Calculated properties

1. Fr₂MnCl₄ (space group No. 139), tellurium-on-chlorine substitution (next to 1 Mn), 1 in every 16 substituted: B1WC calculated widest gap near the Fermi level 2.545 eV, calculated gap between filled and empty levels 1.248 eV, net spin moment of the cell 1 μB, largest spin moment on one atom 4.507 μB
2. Y₂TaBiO₈ (space group No. 119): MACE-MPA-0 (machine-learned potential) shear modulus (Hill average) 31.55 GPa, Young's modulus (Hill average) 86.80 GPa, highest zone-centre vibration of the computed cell 860.9 cm⁻¹, energy of mixing from YBiO4 and YTaO4 in the I41/amd structure 4.323 meV/atom, Poisson's ratio (Hill average) 0.376, longitudinal speed of sound in a polycrystal 5.088 km/s
3. Ni2InBi3 (space group P42/mcm): PET-OMat-S (machine-learned potential) formation energy 0.01 eV/atom
4. Hf₂TiTe₆ (space group No. 12): optPBE-vdW density of states within about 0.2 eV of the Fermi level 0.327 states/eV per atom